Simulation summary

## glassy Si42.86N57.14, Co interstitial (Co_i), mean value for the sites sampled
HSE06 results
remark: this method missed its lab check in oxides; a learned potential made the glass
vertical charge transition level above the VBM, charge 0 to +1: 1.23 eV
EC − Et, vertical transition 0 → +1: 2.94 eV

## glassy Al42.86O42.86N14.29, Ag interstitial (Ag_i), mean value for the sites sampled
HSE06 results
remark: this method missed its lab check in oxides; a learned potential made the glass; only 1 of 6 sites gave a value
vertical charge transition level above the VBM, charge +1 to +2: -0.77 eV
EC − Et, vertical transition +1 → +2: 5.53 eV